DFT results

orthorhombic Pb2TiHfO6 (space group Pmm2) was studied in DFT (LDA), where its maximum distance from Ti to its first-shell neighbors equals 2.015 Å. Within DFT (r2SCAN), monoclinic Hf2TiMoC4 (space group C2/m) (uniaxial strain ε = -0.5% along [010]) is found to have a maximum distance from Ti to its first-shell neighbors of 2.209 Å and an average Poisson strain of 0.104 %. Within DFT-PBEsol, monoclinic ZrTiSiGe (space group Pm) (uniaxial strain ε = +0.8% along [010]) is found to have a maximum distance from Ti to its first-shell neighbors of 2.896 Å and an average Poisson strain of -0.245 %. ScTi4TaGa8 (space group C2/m) (-3% uniaxial strain along [001]) was studied in DFT-PBE, where its maximum distance from Ti to its first-shell neighbors equals 2.767 Å and its average Poisson strain equals 0.850 %. Within DFT-PBEsol, TiO2-II (space group Pbcn) (+1% uniaxial strain along [001]) is found to have a maximum distance from Ti to its first-shell neighbors of 2.080 Å and an average Poisson strain of -0.324 %. monoclinic ordered Hf0.5Ti0.5O2 (space group P21/m) (under biaxial strain of +1.2% in the (010) plane) was studied in DFT-PBE, where its maximum distance from Ti to its first-shell neighbors equals 2.017 Å and its strain along the (010) plane normal equals -0.672 %. Within DFT (r2SCAN), ZrTi3N4 (space group Cmmm) (+1.6% biaxial strain in the (001) plane) is found to have a maximum distance from Ti to its first-shell neighbors of 2.204 Å and a strain along the (001) plane normal of -0.992 %. Within DFT-PBE, monoclinic ordered TiSi0.625Ge0.375 (space group Pm) (uniaxial strain ε = +2% along [010]) is found to have a maximum distance from Ti to its first-shell neighbors of 3.077 Å and an average Poisson strain of -1.176 %. Within DFT-PBE, Ti2TaNbSi2Ge2 (space group Pmm2) (+1% biaxial strain in the (010) plane) is found to have a maximum distance from Ti to its first-shell neighbors of 3.072 Å and a strain along the (010) plane normal of -0.766 %. Within DFT-PBEsol, monoclinic Zr2TiN3 (space group P21/m) (under biaxial strain of +1% in the (010) plane) is found to have a maximum distance from Ti to its first-shell neighbors of 2.238 Å and a strain along the (010) plane normal of -0.672 %. Within DFT-PBE, Ti2Si2N4SO (space group Cm) (-1.5% biaxial strain in the (001) plane) is found to have a maximum distance from Ti to its first-shell neighbors of 2.255 Å and a strain along the (001) plane normal of 0.249 %. monoclinic ZrTiGeSi3 (space group C2) (under biaxial strain of -1% in the (001) plane) was studied in DFT-PBE, where its maximum distance from Ti to its first-shell neighbors equals 3.329 Å and its strain along the (001) plane normal equals 0.315 %. Within DFT-PBE, orthorhombic HfTaTi2Si4 (space group Pmm2) is found to have a maximum distance from Ti to its first-shell neighbors of 2.972 Å. Within DFT-PBEsol, orthorhombic TiZrGe (space group Cmcm) (under biaxial strain of +2.4% in the (001) plane) is found to have a maximum distance from Ti to its first-shell neighbors of 3.419 Å and a strain along the (001) plane normal of -1.600 %. Within DFT-PBEsol, monoclinic ordered Hf0.5Ti0.5Si (space group P21/m) (under biaxial strain of +0.8% in the (001) plane) is found to have a maximum distance from Ti to its first-shell neighbors of 2.825 Å and a strain along the (001) plane normal of -0.672 %. monoclinic ordered Zr0.25Ti0.75Si (space group Cc) (under biaxial strain of +0.75% in the (001) plane) was studied in DFT-PBE, where its maximum distance from Ti to its first-shell neighbors equals 2.874 Å and its strain along the (001) plane normal equals -0.385 %. TiVO4 (space group Pmmm) (-1.5% biaxial strain in the (001) plane) was studied in DFT-PBE, where its maximum distance from Ti to its first-shell neighbors equals 2.012 Å and its strain along the (001) plane normal equals 0.545 %. orthorhombic titanium monosilicide (TiSi) (space group Cmmm) (uniaxial strain ε = -1.6% along [001]) was studied in DFT-PBE, where its maximum distance from Ti to its first-shell neighbors equals 2.837 Å and its average Poisson strain equals 0.658 %. orthorhombic TiSi2O6 (space group C222) (under biaxial strain of -1% in the (001) plane) was studied in DFT-PBE, where its maximum distance from Ti to its first-shell neighbors equals 1.812 Å and its strain along the (001) plane normal equals 1.235 %. TiNbAl6 (space group C2/m) (-1% biaxial strain in the (100) plane) was studied in DFT (LDA), where its maximum distance from Ti to its first-shell neighbors equals 2.853 Å and its strain along the (100) plane normal equals 0.384 %. TiCoNi2Al2 (space group Amm2) (-1.6% uniaxial strain along [010]) was studied in DFT (r2SCAN), where its maximum distance from Ti to its first-shell neighbors equals 3.168 Å and its average Poisson strain equals 0.552 %. ZrTiPb2 (space group Pmma) was studied in DFT (LDA), where its maximum distance from Ti to its first-shell neighbors equals 3.306 Å. orthorhombic Pb3ZrTi2O9 (space group Pmm2) (under biaxial strain of +3% in the (100) plane) was studied in DFT (LDA), where its maximum distance from Ti to its first-shell neighbors equals 1.997 Å and its strain along the (100) plane normal equals -2.219 %. Within DFT-PBE, WTi3Si4 (space group Pmm2) (-1% biaxial strain in the (001) plane) is found to have a maximum distance from Ti to its first-shell neighbors of 2.981 Å and a strain along the (001) plane normal of 1.141 %.